Computed values

compound  symmetry  case  theory  remark  result
Zn₇MgSe₈  F4̄3m, no. 216  Fe substitutional on Zn, an ordered alloy, on the 24g site with 4 Se neighbours at a mean 2.46 Å  HSE  less sure for a partly filled d or f shell; the host's gap may be too narrow; this method missed its lab check  (+/0) level relative to the valence band maximum 0.35 eV; donor ionization energy (+/0) 2.15 eV
TiN/o-Hf₀.₅Zr₀.₅O₂/TiN stack in short circuit ((001)-oriented Pca2_1 film, Ti-terminated (111) electrodes)  -  8 cation planes thick, ordered alloy, rock-salt TiN strained to fit the film, single domain, polarization counted from cubic fluorite, with Sn in place of all the outermost cations at its top interface, polarized toward the top interface, planes counted from the interface that the polarization points away from  r2SCAN+rVV10  not checked against measurements; an interface reacted  DOS at the Fermi level in cation layer 1 0.19 per eV per cation; DOS at the Fermi level in cation layer 2 0.0090 per eV per cation; DOS at the Fermi level in cation layer 3 0.00095 per eV per cation; DOS at the Fermi level in cation layer 4 8e-05 per eV per cation; DOS at the Fermi level in cation layer 5 0.00010 per eV per cation; DOS at the Fermi level in cation layer 6 0.0011 per eV per cation
(2×1)-reconstructed Si(100) surface with each dimer atom capped by a single H  -  etch step (*Si)2(*SiH)SiH + H(g) → (*Si)(*SiH)SiH2 + *Si• (H• breaking the Si-Si back bond; biaxially strained by +2%), 1.23 nm² cell  r2SCAN+rVV10  this method missed its lab check on barriers; for an etchant aimed at that atom, though a free one may go elsewhere; no saddle was found; semilocal DFT tends to lower or remove radicals' barriers  activation energy relative to the start of the reaction path 0.00 eV
TaF₅ on Si-terminated TaSi₂(101̄2) with 11.8 preadsorbed Si atoms per nm²  -  1.53 nm² cell  RPBE//rev-vdW-DF2  the same calculation in rev-vdW-DF2 missed its lab check on clean surfaces  chemisorption or physisorption energy (negative if bound) -0.22 eV; weakening of adsorption relative to the clean surface (positive if weaker) -0.28 eV